Calculated properties

Hf2SiGeO8 in I-4m2 by GGA-PBEsol → bulk modulus 225 GPa
tetragonal WPtNi intermetallic in No. 129 by PET-OMat-S (machine-learned potential) → bulk modulus 232 GPa
tetragonal RuCu$_{8}$ intermetallic in No. 139 by MACE-MPA-0 (machine-learned potential) → bulk modulus 145 GPa
trigonal GeSi$_{10}$C in No. 156 by SOGGA → bulk modulus 98 GPa